Simulation summary

According to GGA-PBEsol, orthorhombic ZrCuNaTe3 (Pnma) has a calculated gap between filled and empty levels of 0.000 eV.

According to GGA-PBEsol, monoclinic Hg4Ag8Ge4PS15 (Cm) has a calculated gap between filled and empty levels of 0.000 eV.

According to r²SCAN, Ti substituting for Cu (site 2 of 2) in Cu2ZnGeTe4 (I-4) (1 in 8) has a calculated gap between filled and empty levels of 0.000 eV.

According to r²SCAN, Ga_Ge in orthorhombic PtHfGe (Pnma) (1 in 8) has a calculated gap between filled and empty levels of 0.000 eV.

At the HSE06 level, tetragonal AlTlAg2S4 (I-4) shows a calculated gap between filled and empty levels of 1.574 eV.

According to HISS, Sb_S in tetragonal La2BaS4 (I-42d) (1 in 16) has a calculated gap between filled and empty levels of 0.865 eV, a net spin moment of the cell of 1 μB and a largest spin moment on one atom of 0.365 μB.

At the MS2 level, a neutral La interstitial in LaAg3Sb2 (P-3m1) (36-atom cell) shows a calculated gap between filled and empty levels of 0.000 eV.

At the HSE06 level, Ru_Ta in double perovskite TaAlSr2O6 (1 in 4) shows a calculated gap between filled and empty levels of 2.884 eV, a net spin moment of the cell of 3 μB and a largest spin moment on one atom of 1.795 μB.

At the PBEsol+SOC level, Re_Mg in cubic Mg2Ge (1 in 16) shows a calculated gap between filled and empty levels of 0.000 eV.

At the r²SCAN level, Y_W in monoclinic WNiO4 (P2/c) (1 in 4) (remark: not the ground state) shows a calculated gap between filled and empty levels of 0.191 eV.

According to r2SCAN+D3(BJ)-ATM, Si substituting for N (next to 3 Ga and 3 In) in ScInGaN3 (P-3m1) (1 in 24) has a calculated gap between filled and empty levels of 0.000 eV.

According to HSE06, Te_Bi^× (site 1 of 3) in triclinic Ge2Bi3SbTe8 (P1) (28-atom cell) has a calculated gap between filled and empty levels of 0.000 eV.